{"compound": "InCuPd2", "space_group": "P4/mmm, tetragonal", "method": "LDA", "average volume per atom [Å^3/atom]": 14.5}
{"compound": "Pt7Fe2Mn5", "space_group": "P4/mmm, tetragonal", "method": "PBEsol", "remark": "not the ground state", "net magnetization [Bohr magnetons per atom]": 2.01}
{"compound": "Ir3Co", "space_group": "Imm2", "system": "spins 120° spiral", "method": "HSE06", "net magnetization [Bohr magnetons per atom]": 0.00}
{"compound": "SrPbSnO4", "space_group": "Cmcm", "method": "r2SCAN", "remark": "doubtful", "direction-averaged hole mass mh (harmonic mean) [m_0]": 1.174}